Calculated properties

r²SCAN predicts that HfRuTiSi₂ in #119 (with the lattice vectors of HfRuNiSi₂) has a density of states within about 0.2 eV of the Fermi level of 0.495 states/eV per atom.